| formula | symmetry | case | theory | remark | result |
|---|---|---|---|---|---|
| cobalt monoaluminide (CoAl) | Pm-3m, No. 221 | uniaxial deformation normal to the (111) planes, Poisson effect suppressed | r2SCAN | run without spin, though a magnetic state lies lower at the highest stress | min. Al-Al distance at max. stress (neighbors defined at zero strain) 3.09 Å; longest Al–Al bond length at peak stress (bonds as defined in the unstrained crystal) 3.09 Å |
| vanadium aluminium carbide (V2AlC) | P63/mmc, No. 194 | MAX structure, stretched along [2-1-10] with every other stress component held at zero | r2SCAN | run without spin, though a magnetic state lies lower at the highest stress; past the first instability in r2SCAN | min. Al-Al distance at max. stress (neighbors defined at zero strain) 3 Å; longest Al–Al bond length at peak stress (bonds as defined in the unstrained crystal) 3.53 Å; shortest interatomic distance d(V–C) at the highest stress for pairs that were neighbours before straining 1.95 Å; maximum V–C bond length at peak stress (bonds as defined in the unstrained crystal) 2.17 Å; shortest interatomic distance d(V–Al) at the highest stress for pairs that were neighbours before straining 2.77 Å; maximum V–Al bond length at peak stress (bonds as defined in the unstrained crystal) 2.78 Å |
| scandium trialuminide (Al3Sc) | Pm-3m, No. 221 | L12, (001)[100] shear, remaining stress components relaxed to zero | r2SCAN | past the first instability in r2SCAN | min. Al-Al distance at max. stress (neighbors defined at zero strain) 2.7 Å; longest Al–Al bond length at peak stress (bonds as defined in the unstrained crystal) 3.54 Å; shortest interatomic distance d(Al–Sc) at the highest stress for pairs that were neighbours before straining 2.7 Å; maximum Al–Sc bond length at peak stress (bonds as defined in the unstrained crystal) 3.54 Å |